Computed values

r²SCAN predicts that ordered AgBTe0.5SSe0.5 (C2) (+3.6% biaxial strain in (001), no Poisson relaxation) has a softest optical mode frequency at q = 0 (negative if unstable) of 29.68 cm⁻¹, a direction-averaged optical dielectric constant of 8.222 and a directionally averaged long-wavelength refractive index of 2.867.

PET-OMat-S (machine-learned potential) gives the iron iridium germanide FeIr4Ge3 (P4/mmm) a softest optical mode frequency at q = 0 (negative if unstable) of 26.27 cm⁻¹.